{"formula": "TiSO", "sg": "Cmmm", "xc": "PBE", "remark": "doubtful: the gap is so narrow that the bands may be crossed or inverted", "theoretical band gap [eV]": 0.04}
{"formula": "4H hexagonal Ag(0001)", "case": "4.8 Å film", "measured": "Ag (Fm-3m): mean surface energy 1.14 J/m² (crystal-vapor)", "xc": "PBEsol", "surface energy γ [J m-2]": 1.00}
{"formula": "FeCo₂Ni", "sg": "P4/mmm", "xc": "WC", "remark": "doubtful: it includes the strain energy of another functional's geometry", "formation energy from the elements [eV/atom]": -0.03}
{"formula": "B₄Ge", "sg": "Cm", "xc": "PBEsol", "average distance from Ge to its 4 nearest neighbors [Å]": 2.101}
{"formula": "ZnPS3", "sg": "C2/m", "case": "sheet, 1 layer", "xc": "PBE+D3(BJ)", "electron affinity χ [eV]": 3.79}
{"formula": "ScAl₂Ru₃", "sg": "P3̄m1", "xc": "PBE", "D_calc [g/cc]": 7.643, "⟨d_NN⟩ [Å]": 2.618, "unit-cell edge length a [Å]": 4.363, "cell parameter along the c axis [Å]": 5.299, "average distance from Sc to its 8 nearest neighbors [Å]": 2.691, "average distance from Al to its 8 nearest neighbors [Å]": 2.654}
{"formula": "wurtzite InSb(101̄0)", "sg": "P6₃mc", "case": "15.9 Å film", "measured": "InSb (zincblende, F-43m): electron affinity 4.72 eV (300 K)", "xc": "PBEsol", "electron affinity χ [eV]": 4.14}
{"formula": "HfZrO4", "sg": "I41/a", "case": "(110) surface, 7.1 Å film", "xc": "PBEsol", "surface energy γ [J m-2]": 1.16}
{"formula": "Hg₂ZnSeTe₂(1 0 0)", "sg": "Imm2", "case": "8.8 Å film", "xc": "PBEsol", "⟨d_NN⟩ [Å]": 2.605, "extent of the slab's atomic coordinates along the surface normal [Å]": 7.054, "shortest nearest-neighbor distance [Å]": 2.392}
{"formula": "chalcopyrite LiGaSe₂(1 1 0)", "case": "4.2 Å film", "xc": "r²SCAN", "electron affinity χ [eV]": 3.36}
{"formula": "TiNiGe₂(1 0 0)", "sg": "Pmn2₁", "case": "7.8 Å film", "xc": "PBEsol", "⟨d_NN⟩ [Å]": 2.450, "extent of the slab's atomic coordinates along the surface normal [Å]": 6.167, "shortest nearest-neighbor distance [Å]": 2.340}
{"formula": "Ni₆GeSi₅", "sg": "Pm", "xc": "SevenNet-0 (machine-learned potential)", "formation energy from the elements [eV/atom]": -0.42}
{"formula": "VMoS₂Te₂", "sg": "P6̄m2", "xc": "PBE+D3(BJ)", "largest atomic spin magnetic moment [μB]": 0.456}
{"formula": "WGeSi(1 1 0)", "sg": "I4mm", "case": "9.2 Å film", "xc": "PBEsol", "surface energy γ [J m-2]": 2.22}
{"formula": "Zr₄AuP(1 0 1)", "sg": "P4/mcc", "case": "8.3 Å film", "xc": "PBE", "theoretical band gap [eV]": 0.00}
{"formula": "Ga₂Al₃As₅(112̄0)", "sg": "R3m", "case": "6.1 Å film", "xc": "PBE", "surface energy γ [J m-2]": 0.69}